Task: estimate the DFT (r2SCAN) result for the (510) surface of Sr7LaPt2 [Cmmm].
Answer: surface formation energy 0.40 J/m²